Crystal, Symmetry, System, Method, Calculated band gap [eV]
CaH2GeO4, I-42d, at 9 GPa, HSE06@PBE, 6.56
monoclinic AlB3N3P, "Cm, monoclinic", -, PBE0@PBE, 2.89